According to PBEsol on r²SCAN geometries, an additional tin atom in the amorphous Ni50Zr50 matrix (inserted into the largest voids, then relaxed, average over sites) (remark: not checked against measurements; a learned potential made the glass; some hops end in hardly any well) has an insertion energy at the transition state of the easiest hop, with respect to bulk Sn of 0.68 eV.

According to RPBE on r²SCAN geometries, an additional germanium atom in the amorphous TaC matrix (inserted into the largest voids, then relaxed, average over sites) (remark: the same calculation in r2SCAN missed its lab check; a learned potential made the glass; an estimate, as the glass settled further at some sites; the glass settled further at some sites; some hops don't start from their lowest state; single hops understate the barrier to diffusion) has an insertion energy at the transition state of the easiest hop, with respect to bulk Ge of 2.33 eV.

According to DFT-r2SCAN, an additional zirconium atom in the amorphous W2C matrix (inserted into the largest voids, then relaxed, average over sites) (remark: this method missed its lab check; a learned potential made the glass; a lower path may be missing; an estimate, as the glass settled further at some sites; other atoms move most in some hops; single hops understate the barrier to diffusion) has an insertion energy at the transition state of the easiest hop, with respect to bulk Zr of 2.72 eV.

At the DFT-r2SCAN level, an extra Ag atom in amorphous Ru50Ti50 (relaxed from the largest voids, mean over sites) (remark: not checked against measurements; a learned potential made the glass; a lower path may be missing; the glass settled further at some sites; other atoms move most in some hops) shows an insertion energy at the transition state of the easiest hop, with respect to bulk Ag of 2.56 eV.

At the DFT-r2SCAN level, an additional antimony atom in the amorphous Ti42C17N41 matrix (inserted into the largest voids, then relaxed, average over sites) (remark: this method missed its lab check; a learned potential made the glass; an estimate, as the glass settled further at some sites; some hops end in hardly any well; single hops understate the barrier to diffusion) shows an insertion energy at the transition state of the easiest hop, with respect to bulk Sb of 3.57 eV.

According to RPBE on r²SCAN geometries, an additional niobium atom in the amorphous W50Si20N30 matrix (inserted into the largest voids, then relaxed, average over sites) (remark: the same calculation in r2SCAN missed its lab check; a learned potential made the glass; an estimate, as the glass settled further at some sites; single hops understate the barrier to diffusion) has an insertion energy at the transition state of the easiest hop, with respect to bulk Nb of 1.36 eV.

At the RPBE on r²SCAN geometries level, an additional magnesium atom in the amorphous Ru80P20 matrix (inserted into the largest voids, then relaxed, average over sites) (remark: not checked against measurements; a learned potential made the glass; other atoms move most in some hops; some hops end in hardly any well) shows an insertion energy at the transition state of the easiest hop, with respect to bulk Mg of 1.72 eV.

At the DFT-r2SCAN level, an additional tin atom in the amorphous TaN matrix (inserted into the largest voids, then relaxed, average over sites) (remark: this method missed its lab check; a learned potential made the glass; the glass settled further at some sites; an estimate, as the glass settled further at some sites; single hops understate the barrier to diffusion) shows an insertion energy at the transition state of the easiest hop, with respect to bulk Sn of 4.56 eV.